DFT results

compound  space group  system  theory  typical distance from Zr to the nearest Zr [Å]  typical distance from Zr to the nearest Mo [Å]  typical distance from Mo to the nearest Mo [Å]
Mo  Im-3m  random distribution of Zr on the Mo sublattice, 12.0 per 100 lattice sites  PBEsol  2.99  2.73  2.67